Computed values

formula & system & method & remark & result \\
\hline
H-passivated Si(001)-2×1 & band of the Si-H stretch of SiH bonded to B and two Si (one mode per cell) at the reacting site after the step BH3(g) + H* → BH2* + H2(g) (at a surface Si atom), 2.4 nm² cell & r²SCAN+rVV10 & not checked against measurements; this method's intensities are noisy on Si and Ge, and weak ones by twofold or more; the product may have lower forms & IR intensity per cell from the dynamic dipole normal to the surface 9.0 km/mol \\
α-cristobalite SiO2(101) surface with 4.9 NH2/nm² & band of the N-H stretch of NH bonded to Hf and Si (one mode per cell) at the reacting site after the step N-H* + HfCl4 → N-HfCl3* + HCl, 1.6 nm² cell & r²SCAN+rVV10 & not checked against measurements; one of several forms of this termination; the product may have lower forms & IR intensity per cell from the dynamic dipole normal to the surface 0.5 km/mol \\
β-Si3N4(0001) with 6.0 NH2 and 6.0 NH per nm² & band of the antisymmetric deformation of CH3 bonded to C (mixed with the umbrella of CH3 bonded to O; antisymmetric deformation of CH3 bonded to O; 5 modes per cell) at the reacting site after the step N-H* + Hf(MeCp)2Me(OMe) → N-Hf(MeCp)2(OMe)* + CH4, 1.5 nm² cell & DFT (PBEsol) & not checked against measurements; the product may have lower forms; rough, from few k-points & IR intensity per cell summed over both in-plane directions 35 km/mol \\
hydroxylated α-Al2O3(0001), with 15.3 bridging OH per nm² & band of the bend of OH bonded to two Al (mixed with the bend of OH bonded to two Al and Mo; the 2nd highest in wavenumber of 4 such; 2 modes per cell) at the reacting site after the step O-H* + MoOCl4 → O-MoOCl3* + HCl, 1.4 nm² cell & r²SCAN+rVV10 & not checked against measurements; the product may have lower forms & IR intensity per cell from the dynamic dipole normal to the surface 32 km/mol \\